First-principles data

Compound & System & Functional & Result \\
\hline
TS for gas-phase protolytic ligand exchange between VCl$_{4}$ and (CH$_{3}$)$_{3}$CNH$_{2}$ forming V((CH$_{3}$)$_{3}$CNH)Cl$_{3}$ with release of HCl & doublet path & ωB97X-D3(BJ) & V-Cl distance (breaking bond) 2.90 Å; V-Cl Mayer bond order (breaking bond) 0.34; H-N distance (breaking bond) 1.38 Å; H-N Mayer bond order (breaking bond) 0.28; V-N distance (forming bond) 1.89 Å; V-N Mayer bond order (forming bond) 0.95 \\
the transition state of the gas-phase ligand exchange VOCl3 + SiH2I2 → VOCl2I + SiH2ClI & singlet path & ωB97X-D3(BJ) & V-Cl distance (breaking bond) 2.43 Å; V-Cl Mayer bond order (breaking bond) 0.60; Si-I distance (breaking bond) 2.71 Å; Si-I Mayer bond order (breaking bond) 0.63; V-I distance (forming bond) 2.66 Å; V-I Mayer bond order (forming bond) 0.83 \\